First-principles data

Formula	Space group	Theory	Formation enthalpy [eV per atom]	experiment
H4SeO3Cl2	No. 1	r²SCAN+D4	-0.84	-
Sr2Cu2O5	No. 55	DFT-r2SCAN	-1.76	-
TiNiGe	No. 186	DFT-r2SCAN	-0.40	-
TaCoB	No. 62	DFT-PBE	-0.62	-
GaOCl	No. 29	r²SCAN+rVV10	-1.80	-
LiPdMoF6	P42nm	r²SCAN+U	-2.43	-
Ag2WSe4	I-42m	vdW-DF-cx	-0.13	-
Y2GeI2	R-3m	rev-vdW-DF2	-1.29	-
Cs2Pt3Te2O12	No. 2	DFT-r2SCAN	-1.05	-
Fe3O4	No. 6	r²SCAN+U	-1.59	Fe3O4 (cubic, Fd-3m): formation enthalpy = -1117 kJ/mol (293 K)
CaMnO2	No. 227	DFT-r2SCAN	-2.51	-
Na2BaSn	No. 59	DFT-PBE	-0.35	-
RbTlTe	No. 11	r²SCAN+rVV10	-0.79	-
V6Co16Si7	No. 225	DFT-r2SCAN	-0.31	-
PrAl2Si2	No. 164	DFT-PBE	-0.39	-
RbK2Mg2F7	No. 139	DFT-r2SCAN	-3.46	-